Computed values

Calculations on a surface Hf atom (bonded to 6 O, and to C and Zn of the adsorbate; 1.6 Å below the adsorbate-free surface's top heavy atom) beside intact adsorbed ZnMe2 on (-111)-oriented monoclinic HfO2 after surface hydroxylation (2.3 × 10¹⁴ terminal and 2.3 × 10¹⁴ bridging OH groups/cm²) (coverage 0.76 per nm²) with r2SCAN+rVV10 yield a shortest Hf–O bond length of 2.02 Å, a distance from Hf to its farthest bonded O neighbor of 2.23 Å, a Hf(surface)-C(adsorbate) bond distance of 2.58 Å and a Hf(surface)-Zn(adsorbate) bond distance of 2.86 Å.